Simulation summary

intermetallic Ni$_4$Al (Imma), (001) slab, film thickness 5.9 Å / optPBE-vdW / workfunction: 4.58 eV